PBEsol predicts that the (100) surface of Ba2Au (space group I4/mcm) (3.9 Å film) (remark: doubtful) has a WF of 2.2 eV.
PBEsol predicts that orthorhombic GaO<sub>4</sub>Sb (space group Pnc2) has an electron band mass of 0.21 m_e.
r²SCAN gives the (100) surface of URh2Ge2 (space group P4/nmm) (8.3 Å film) (remark: not the ground state) a density of states N(E) averaged over approximately E<sub>F</sub> ± 0.2 eV of 0.732 states/eV per atom, a spin polarisation of the electronic states near the Fermi level of 33.66 % and a largest local spin magnetic moment μ<sub>spin</sub> of 2.271 μB.
LDA predicts that Mn4VFeGe2N2 (space group I422) (remark: doubtful) has a density of states N(E) averaged over approximately E<sub>F</sub> ± 0.4 eV of 1.012 states/eV per atom and a spin polarisation of the electronic states near the Fermi level of -17.13 %.
PBEsol predicts that O substituting for F (6-fold site) in tetragonal F<sub>7</sub>NiRb<sub>3</sub> (space group P4/mbm) (1 in every 28 substituted) (remark: doubtful: two programs disagree under PBEsol) has a largest local spin magnetic moment μ<sub>spin</sub> of 1.237 μB.
rVV10 predicts that Co substituting for Ru in cubic AlMnNiRu (space group F-43m) (1 in every 8 substituted) has a substitution energy E<sub>sub</sub> of -0.1 eV.
r²SCAN predicts that a neutral Fe vacancy (next to 6 Fe, 4 Ti and 4 Zr) in ZrTi2Fe3 (space group P4/mmm) (54-atom cell) (remark: doubtful) has a density of states N(E) averaged over approximately E<sub>F</sub> ± 0.4 eV of 0.351 states/eV per atom.
HSE06 predicts that a (0 0 1) slab of orthorhombic InSn (space group Pmmn) (slab thickness = 6.7 Å) (remark: doubtful: it includes the strain energy of another functional's geometry) has a γ<sub>surf</sub> of 0.2 J m-2.